Ga2Te2S3 (space group C2/m) by rev-vdW-DF2 -> volume per atom 25.6 A^3/atom
ScZn₂(11-20) slab (space group No. 191), 10.7-Å-thick slab by LDA -> theoretical bandgap energy 0.00 eV
YCu₂Zn₃ (space group No. 191), platinum replacing copper (Pt_Cu), site fraction 1/12 by r2SCAN+SOC -> near-Fermi-level density of states (DOS, window half-width ≈ 0.4 eV) 0.444 states/eV per atom
ZnAlGaSeTe3 (space group P1) by HSEsol -> volume per atom 28.2 A^3/atom